First-principles data

Compound & Symmetry & System & Method & Result \\
\hline
PtRu$_{11}$ & Pmm2 & +1.5% uniaxial strain parallel to [100] & GFN1-xTB (tight binding) & E(ε) − E(0) 3.415 meV atom⁻¹; uniaxial stress (tension positive) 4.525 GPa \\
ordered Ta$_{0.5}$Nb$_{0.5}$Al$_3$ & C2/m & under 4 GPa pressure & PBEsol & V/N 15.2 Å³/atom \\
ScGe$_2$InTe$_5$ & P3m1 & under 2 GPa pressure & rev-vdW-DF2 & density of electronic states g(E) within roughly 0.2 eV on either side of the Fermi level 0.427 states/eV per atom \\
HfSiC$_2$ & R3m & +2% (0001) biaxial strain & PBEsol & V/N 13.3 Å³/atom \\